Calculated properties

Task: estimate the r2SCAN result for BaMn₂BiSb (space group Cmcm, orthorhombic).
Answer: volume per atom 29.1 Å3/atom